First-principles data

Crystal	Case	Theory	Remark	O 1s BE shift (initial state only) vs. mean O BE of the defect-free film [eV]	O 1s BE shift (initial state only, same atom, defective minus pristine) [eV]
amorphous InGaZnO₄ cooled from the melt at 270 K/ps	O atom (bonded to 1 In, 1 Ga and 1 Zn; 3.63 Å from the defect) at an O vacancy holding one H (charge -1; as H on metal; the missing O was bonded to 2 In, 1 Ga and 1 Zn; nearest metals Zn at 1.8 Å, In at 1.8 Å, Ga at 1.9 Å, In at 2.7 Å and Ga at 3.3 Å)	DFT (r2SCAN)	not checked against measurements; a learned potential made the glass; it may ionize in a larger cell; metals trap two of the electrons, and in HSE06 such forms are almost never as stable as charge +1; includes a lasting rearrangement of the glass; without the cell's charged background, about 0.2 eV higher per unit of positive charge; with the core hole its sign may differ	0.23	0.24
In-Ga-Zn oxide (amorphous, 4:2:3 metal atomic ratio)	O atom (bonded to 1 In, 1 Ga and 1 Zn; to 2 In and 1 Ga without the defect; 2.48 Å from the defect) at interstitial H (charge -1; as H on metal; nearest metals In at 1.8 Å, In at 2.0 Å, Ga at 2.8 Å, Zn at 3.3 Å and Zn at 3.4 Å)	DFT (r2SCAN)	not checked against measurements; a learned potential made the glass; usually not the lowest form at this charge; includes a lasting rearrangement of the glass; without the cell's charged background, about 0.2 eV higher per unit of positive charge; with the core hole its sign may differ	-0.17	0.02